First-principles data

We ran r2SCAN+U on Sr₂YNi₂AlO₇ (Ima2, orthorhombic) and found that its stiffness coefficient c11 is 205 GPa, its stiffness coefficient c12 is 66.8 GPa, its stiffness coefficient c13 is 58.7 GPa, its stiffness coefficient c22 is 231 GPa, its stiffness coefficient c23 is 64.1 GPa and its stiffness coefficient c33 is 261 GPa.